Simulation summary

At the DFT-LDA level, Ca6HfO8 [#225] shows an electron band mass of 0.68 m₀. At the r2SCAN meta-GGA level, MgPb3S4 [#166] shows an electron band mass of 0.29 m₀. According to MS2, an atomically thin sheet of α-stannous selenide (1 layer) has an electron band mass of 0.17 m₀. According to TM, Rb2GeBr2I2 [#139] has an electron band mass of 0.21 m₀. According to DFT-LDA, an atomically thin sheet of β-copper monoiodide [#164] (2 layers) has an electron band mass of 0.25 m₀. At the HSE06+D3 level, BSe [R3m] shows an electron band mass of 0.36 m₀. At the HSE12 level, Al2SiS [#122] shows an electron band mass of 0.33 m₀. At the rev-vdW-DF2 level, an atomically thin sheet of ordered WS1.5Te0.5 [#12] (2 layers) (remark: doubtful) shows an electron band mass of 0.49 m₀. According to GGA-PBEsol, ordered Sn0.5Ge2Si0.5C [#82] has an electron band mass of 0.12 m₀. According to HSE06 hybrid DFT, VCoSi [#166] has an electron band mass of 3.08 m₀. At the DFT-LDA level, Hf2SnS6 [#162] shows an electron band mass of 0.55 m₀. According to DFT-LDA, Bi2S2Se [Immm] has an electron band mass of 0.15 m₀. According to GGA-PBEsol, GaB4As5 [#44] (remark: doubtful: the gap is so narrow that the bands may be inverted) has an electron band mass of 0.28 m₀. At the rVV10 level, an atomically thin sheet of ordered WSe1.5Te0.5 [#10] (2 layers) (remark: doubtful) shows an electron band mass of 0.52 m₀. According to HSE06 hybrid DFT, BaBF5 [#38] has an electron band mass of 0.54 m₀. At the r2SCAN meta-GGA level, In5SbP2S3 [#25] shows an electron band mass of 0.11 m₀. At the r2SCAN+D3(BJ) level, ordered Ga0.75Al0.125In0.125Se0.5S0.5 [#8] (remark: doubtful) shows an electron band mass of 0.53 m₀. At the TM level, ordered OsSi0.75Ge0.25 [#146] shows an electron band mass of 1.45 m₀. At the GGA-PBEsol level, NaPSe3 [C2/m] (remark: doubtful) shows an electron band mass of 0.64 m₀. At the GGA-PBEsol level, ordered In0.5Al0.25Ga0.25Se [#1] shows an electron band mass of 0.18 m₀. According to r2SCAN+D3(BJ), ordered SnCd0.75Hg0.25Se2 [#160] has an electron band mass of 0.66 m₀. At the rVV10 level, an atomically thin sheet of MgAl2Se4 [#166] (2 layers) shows an electron band mass of 0.15 m₀. At the GGA-PBEsol level, BaPbAl4O8 [#6] shows an electron band mass of 0.53 m₀. According to r2SCAN meta-GGA, FrTlCl3 [#225] has an electron band mass of 0.33 m₀.